V_O defect in the interface region of a-Al₂O₃ on a-In₃GaZn₂O₈, interface 2, depth 5.2 Å into a-Al₂O₃, 3 aluminum neighbors; DFT-HSE06 (remark: one site in one model; shallow levels aren't counted; the defect moves or rebonds away from this site; a lower structure may be missing); stable charge q between the valence and conduction band edges of a-In₃GaZn₂O₈ 2 e